Computed values

(11-20)-oriented ordered K<sub>0.5</sub>Na<sub>0.5</sub>HgBr<sub>3</sub> surface (R-3), 7.1 Å film | DFT-LDA | electron affinity (EA): 3.95 eV
BaO (P63/mmc), (10-10) surface, 11.7 Å film | r²SCAN | electron affinity (EA): 0.82 eV; vs measured: BaO (Fm-3m): electron affinity = 1.3 eV
Fr2PtH2 (I4/mmm), (100) surface, 8.8 Å film | GGA-PBEsol | electron affinity (EA): 1.66 eV
Ca<sub>2</sub>HgBr<sub>6</sub> (C2/m), 2D sheet, 4 layers | rVV10 | electron affinity (EA): 5.43 eV
(100)-oriented Rb<sub>2</sub>PdH<sub>4</sub> surface (P4<sub>2</sub>/mnm), 5.8 Å film | HSE | electron affinity (EA): 1.03 eV
bismuth indate (BiInO<sub>3</sub>) (Pnma), (001) surface, 5.6 Å film | DFT-LDA | electron affinity (EA): 3.19 eV
(001)-oriented BaZnCl<sub>4</sub> surface (Pbcn), 6.8 Å film | vdW-DF2 | electron affinity (EA): 3.65 eV
CdZn2Te3 (Cmc21), (100) surface, 6.6 Å film | r²SCAN | electron affinity (EA): 3.35 eV
(100)-oriented CaTl<sub>2</sub>Br<sub>4</sub> surface (C2/m), 18.3 Å film | DFT-LDA | electron affinity (EA): 3.25 eV
CaIrO4 (P21/c), (010) surface, 5.1 Å film | GGA-PBEsol | electron affinity (EA): 5.31 eV
YFBr<sub>2</sub>, tellurium at the bromine position in a sheet, 1 in 18 | HSE | electron affinity (EA): 5.14 eV
rhombohedral chromium(III) chloride, 2D sheet, 1 layer | r2SCAN+rVV10 | electron affinity (EA): 4.89 eV
LiCl, (110) film, about 12 Å thick, with Cu for the outermost Li | MS-PBEl | electron affinity (EA): 3.47 eV
(110)-oriented Zn<sub>2</sub>OSe surface (I-42d), 5.4 Å film | HSE | electron affinity (EA): 3.75 eV
(010)-oriented GeSi<sub>5</sub> surface (P2/c), 10.9 Å film, hydrogen-capped | HSE (remark: doubtful: the cell's symmetry or starting geometry may have kept it from a lower structure) | electron affinity (EA): 3.54 eV
(100)-oriented ordered In<sub>0.4</sub>Al<sub>0.6</sub>P<sub>0.6</sub>As<sub>0.4</sub> surface (Imm2), 8.1 Å film | DFT-LDA | electron affinity (EA): 4.27 eV
ordered In<sub>0.5</sub>Ga<sub>0.5</sub>Te, 2D sheet | HISS (remark: doubtful) | electron affinity (EA): 3.67 eV
(110)-oriented AuO surface (P2<sub>1</sub>/c), 7.8 Å film | HSE | electron affinity (EA): 6.38 eV
SbSe<sub>2</sub> (C2/m), 2D sheet, 2 layers | HSE12 | electron affinity (EA): 3.83 eV
InGa4N2As3 (R3m), (11-20) surface, 3.7 Å film | DFT-LDA | electron affinity (EA): 3.79 eV
Ca4BiTe2Br (I4/mmm), (100) surface, 9.4 Å film | rev-vdW-DF2 | electron affinity (EA): 2.81 eV
RhAsTe (Pca21), (010) surface, 12.3 Å film | BEEF-vdW | electron affinity (EA): 4.81 eV
(11-20)-oriented K<sub>4</sub>CdBi<sub>2</sub> surface (R-3m), 12.2 Å film | GGA-PBEsol | electron affinity (EA): 2.69 eV
potassium hexafluoroiridate(V) (KIrF<sub>6</sub>) (R-3m), (11-20) surface, 7.6 Å film | HISS | electron affinity (EA): 6.63 eV